PET-OMat-S (machine-learned potential) gives ZrGe₂C₃ (Imm2) a volume of 13.7 Å³ per atom.